DFT results

Calculations on BaGa$_{2}$SiSe$_{6}$ (space group P1) with r²SCAN and r²SCAN+rVV10 yield a highest polar longitudinal frequency of 447 cm-1.